First-principles data

Crystal & Space group & System & Method & Remark & Result \\
\hline
InAlSe2 & C2/c & (001) surface, 7.4 Å film & HSEsol & - & ionization energy 5.43 eV \\
La2Cu6P3 & P-62m & (10-10) surface, 12.4 Å film & HSE06 & doubtful & density of states within about 0.2 eV of the Fermi energy 0.294 states/eV per atom \\